DFT results

crystal	symmetry	functional	result
rhombohedral ordered Ga$_{0.5}$Al$_{0.5}$Bi	No. 160	r2SCAN+rVV10	mean atoms-in-molecules (AIM) basin volume for Ga 23.0 Å^3; mean atoms-in-molecules (AIM) basin volume for Al 13.2 Å^3; mean atoms-in-molecules (AIM) basin volume for Bi 45.3 Å^3
Y2SnAs	R-3m	r2SCAN+rVV10	DOS at the Fermi level (SOC included) 0.33 per eV per atom